We ran DFT-PBE on Na4AuTlSn3 (Cc) and found that its theoretical band gap is 0.07 eV.

When LiMg2MnH6 (Fm-3m) is calculated with DFT-r2SCAN, the theoretical band gap is 2.25 eV.